DFT results

tetragonal ScRhAu₂ [#123] | RPA@r2SCAN | formation energy: -0.68 eV per atom
monoclinic Ba₂Sr₄Se₃Te₃ [#12] | vdW-DF3-opt1 (remark: doubtful) | electron effective mass: 0.36 electron masses
RhPt2Sn [P4/mmm], +1.2% uniaxial strain along [110] | optB88-vdW | computed band gap: 0.00 eV
tetragonal ReAlPb [#129] | GGA-PBEsol (remark: without LO-TO splitting) | highest zone-center phonon: 358 cm⁻¹
hexagonal BaMgCd [#187] | GGA-PBEsol | lowest optical phonon at the zone centre (negative if imaginary): 76.40 cm⁻¹
orthorhombic NbSi₂ [#63] | PET-OMAD-S (machine-learned potential) (remark: without LO-TO splitting) | highest zone-center phonon: 445 cm⁻¹
Mn3Ni2 [P4/mmm] | GGA-PBEsol (remark: doubtful) | volume: 11.6 Å³ per atom
tetragonal AlHf₄N₄ [#87], external pressure of 4 GPa | r²SCAN | lattice constant a: 6.951 Å | lattice constant c: 4.486 Å | density: 12.21 g/cm³ | mean distance to the nearest neighbour: 2.143 Å | shortest distance from Al to its first shell of neighbours: 2.112 Å | longest distance from Al to its first shell of neighbours: 2.112 Å
rhombohedral Te₂Se [#160], +2.4% biaxial strain in (0001), no Poisson relaxation | PET-OMAD-S+D3(BJ) (machine-learned potential) | energy relative to the unstrained cell: 8.424 meV/atom | mean in-plane stress, positive in tension: 2.018 GPa
monoclinic ZrWSn₂Se₈ [#12] | r2SCAN+D3(BJ)-ATM | formation energy: -0.63 eV per atom
trigonal Bi₂STeBr₂ [#156], keeping the Bi₂STeCl₂ lattice | HSE06+D3 | computed band gap: 1.56 eV
tetragonal La₄Ag₃Zn [#123] | revTPSS | density of states within about 0.2 eV of the Fermi level: 1.085 states/eV per atom
tetragonal Li₂MgCdSb₂ [#115] | r²SCAN | hole mass (harmonic mean over directions): 0.212 m_e
WHfMo2S8 [P-6m2] | HSE06+D3(BJ) | volume: 17.6 Å³ per atom
tetragonal NbRu₃Si₂ [#123] | HSEsol | computed band gap: 0.00 eV
trigonal ScInAlN₃ [#156], +1% biaxial strain parallel to (0001) | r²SCAN | lattice constant a: 3.160 Å | lattice constant c: 7.614 Å | density: 5.768 g/cm³ | mean distance to the nearest neighbour: 2.190 Å | shortest distance from In to its first shell of neighbours: 2.286 Å | longest distance from In to its first shell of neighbours: 2.322 Å
triclinic ZnCdSn₂P₃Sb [#1], keeping the MgZnSn₂P₃Sb lattice | PBE0 | computed band gap: 1.58 eV
orthorhombic Hf₂MoN₃ [#71] | SCAN | density of states within about 0.2 eV of the Fermi level: 0.339 states/eV per atom
LiAlSe2 [P-4m2] | r²SCAN | density: 3.492 g/cm³ | mean distance to the nearest neighbour: 2.434 Å | lattice constant a: 3.888 Å | lattice constant c: 6.036 Å | mean distance from the Al site to its 4 nearest neighbours: 2.406 Å
tetragonal CoNiAg [#107] | PBEsol+SOC | density of states within about 0.2 eV of the Fermi level: 0.990 states/eV per atom | largest spin moment on one atom: 1.741 μB | largest orbital moment on one atom, in size: 0.084 μB
Mg2Hg2ZnSe5 [R3m] | GGA-PBEsol | volume: 26.4 Å³ per atom
tetragonal Ta₃Ti₂ [#139] | HSE | density of states within about 0.2 eV of the Fermi level: 1.462 states/eV per atom
hexagonal ScHfTi₄ [#174] | RPA@r2SCAN | formation energy: 0.04 eV per atom
rhombohedral K₂Na₂HgAs₂ [#166] | DD-r2SCANH | computed smallest direct gap: 1.908 eV
cubic LiScAuAl [#216] | mBJ | electron effective mass: 0.89 electron masses
tetragonal Ru₄Al₃Ge [#123], keeping the Fe₄Al₃Ge lattice | PBEsol+SOC | density of states within about 0.2 eV of the Fermi level: 0.547 states/eV per atom
V2W2CN [I-4m2], on the lattice of Ti2W2CN | r²SCAN | computed band gap: 0.00 eV
cubic GaTaO₄ [#216] | GGA-PBEsol | shear modulus (Hill average): 17.97 GPa | Young's modulus (Hill average): 50.71 GPa | elastic constant C11: 109.5 GPa | elastic constant C12: 86.92 GPa | elastic constant C44: 24.55 GPa
hexagonal CeSeH [#194] | DFT-LDA | formation energy: -1.41 eV per atom
BaMnGa2Ge [P4/mmm], +2.4% biaxial strain in the (100) plane, other dimensions held | GGA-PBEsol | computed band gap: 0.00 eV
monoclinic YInGe₂O₇ [#5] | GGA-PBEsol | bulk modulus: 127 GPa
Rb2TlInBr4 [P2/m] | r²SCAN | formation energy: -1.50 eV per atom